Formula	Symmetry	Method	Result
PtAuTe4	C2/m	r2SCAN+rVV10	energy width of the hyperbolic regime 0.00 eV; chroma C* 6; CIE 1976 lightness (L*) 89; a* (CIE 1976 L*a*b*) -1; b* 6; lowest of the three principal plasma energies 3.45 eV
LiMgGa	Pnma	r2SCAN	energy width of the hyperbolic regime 0.00 eV; chroma C* 1; CIE 1976 lightness (L*) 89; a* (CIE 1976 L*a*b*) 0.00; b* 1; lowest of the three principal plasma energies 2.69 eV
Sc4O2S3	P6_3/mmc	r2SCAN	energy width of the hyperbolic regime 0.16 eV; chroma C* 8; CIE 1976 lightness (L*) 47; a* (CIE 1976 L*a*b*) 6; b* 5; lowest of the three principal plasma energies 0.43 eV
ThAsS	P4/nmm	r2SCAN+rVV10	energy width of the hyperbolic regime 1.04 eV; chroma C* 12; CIE 1976 lightness (L*) 64; a* (CIE 1976 L*a*b*) 11; b* 4; lowest of the three principal plasma energies 1.52 eV
Li3MgSi4	P4_1	r2SCAN	energy width of the hyperbolic regime 0.00 eV; chroma C* 2; CIE 1976 lightness (L*) 79; a* (CIE 1976 L*a*b*) -1; b* 2; lowest of the three principal plasma energies 2.72 eV
NiAlSi	Cmce	r2SCAN	energy width of the hyperbolic regime 0.00 eV; chroma C* 2; CIE 1976 lightness (L*) 75; a* (CIE 1976 L*a*b*) -2; b* 1; lowest of the three principal plasma energies 4.48 eV
Pd4ZnAl3	P4/mmm	r2SCAN	energy width of the hyperbolic regime 0.00 eV; chroma C* 43; CIE 1976 lightness (L*) 83; a* (CIE 1976 L*a*b*) 6; b* 43; lowest of the three principal plasma energies 7.21 eV
AgZnIn4	I422	r2SCAN	energy width of the hyperbolic regime 0.00 eV; chroma C* 0.0; CIE 1976 lightness (L*) 94; a* (CIE 1976 L*a*b*) 0.00; b* 0.0; lowest of the three principal plasma energies 7.94 eV
SrMg3Cd2	P6/mmm	r2SCAN	energy width of the hyperbolic regime 0.00 eV; chroma C* 2; CIE 1976 lightness (L*) 87; a* (CIE 1976 L*a*b*) 0.00; b* 2; lowest of the three principal plasma energies 4.99 eV
NiAl3	Pnma	r2SCAN	energy width of the hyperbolic regime 0.00 eV; chroma C* 4; CIE 1976 lightness (L*) 81; a* (CIE 1976 L*a*b*) 3; b* -3; lowest of the three principal plasma energies 4.67 eV
YScTe6	Amm2	r2SCAN+rVV10	energy width of the hyperbolic regime 1.61 eV; chroma C* 7; CIE 1976 lightness (L*) 74; a* (CIE 1976 L*a*b*) 2; b* 7; lowest of the three principal plasma energies 0.61 eV
Ga3Bi	Pbcm	r2SCAN+rVV10	energy width of the hyperbolic regime 0.00 eV; chroma C* 3; CIE 1976 lightness (L*) 86; a* (CIE 1976 L*a*b*) 2; b* -3; lowest of the three principal plasma energies 0.97 eV
Zr13Tc2	I4/m	r2SCAN	energy width of the hyperbolic regime 0.00 eV; chroma C* 1; CIE 1976 lightness (L*) 78; a* (CIE 1976 L*a*b*) 1; b* 0.0; lowest of the three principal plasma energies 2.29 eV
Y3CCl3	I4_132	r2SCAN	energy width of the hyperbolic regime 0.00 eV; chroma C* 13; CIE 1976 lightness (L*) 54; a* (CIE 1976 L*a*b*) 4; b* 12; lowest of the three principal plasma energies 2.02 eV
Hf3Al4C6	R-3m	r2SCAN	energy width of the hyperbolic regime 0.18 eV; chroma C* 10; CIE 1976 lightness (L*) 59; a* (CIE 1976 L*a*b*) 10; b* 0.0; lowest of the three principal plasma energies 0.85 eV
Nd14Cu2P6S7	Pmmm	r2SCAN	energy width of the hyperbolic regime 0.00 eV; chroma C* 8; CIE 1976 lightness (L*) 57; a* (CIE 1976 L*a*b*) 8; b* 0.0; lowest of the three principal plasma energies 1.47 eV
CuSeS	P2_13	r2SCAN+rVV10	energy width of the hyperbolic regime 0.00 eV; chroma C* 21; CIE 1976 lightness (L*) 57; a* (CIE 1976 L*a*b*) -9; b* -19; lowest of the three principal plasma energies 3.97 eV
La2IrTe	R-3m	r2SCAN	energy width of the hyperbolic regime 0.00 eV; chroma C* 8; CIE 1976 lightness (L*) 68; a* (CIE 1976 L*a*b*) 4; b* -8; lowest of the three principal plasma energies 3.46 eV
Sc6Sb2TeI6	P-3m1	r2SCAN	energy width of the hyperbolic regime 0.68 eV; chroma C* 14; CIE 1976 lightness (L*) 45; a* (CIE 1976 L*a*b*) 7; b* -12; lowest of the three principal plasma energies 0.03 eV
Zr3As2Se2	R-3m	r2SCAN	energy width of the hyperbolic regime 0.28 eV; chroma C* 8; CIE 1976 lightness (L*) 65; a* (CIE 1976 L*a*b*) -2; b* -7; lowest of the three principal plasma energies 1.03 eV
KTe2	C2/c	r2SCAN	energy width of the hyperbolic regime 2.62 eV; chroma C* 1; CIE 1976 lightness (L*) 81; a* (CIE 1976 L*a*b*) 0.00; b* 1; α_sol (flat surface) 44 %
ScTa2C3	Immm	r2SCAN	energy width of the hyperbolic regime 0.00 eV; chroma C* 6; CIE 1976 lightness (L*) 65; a* (CIE 1976 L*a*b*) -4; b* -4; lowest of the three principal plasma energies 4.73 eV
Li3SnGe2	I4_1/a	r2SCAN	energy width of the hyperbolic regime 0.00 eV; chroma C* 1; CIE 1976 lightness (L*) 76; a* (CIE 1976 L*a*b*) 1; b* 0.0; lowest of the three principal plasma energies 1.49 eV
W3Be4C5	P-6m2	r2SCAN	energy width of the hyperbolic regime 0.00 eV; chroma C* 3; CIE 1976 lightness (L*) 70; a* (CIE 1976 L*a*b*) 0.00; b* -3; α_sol (flat surface) 60 %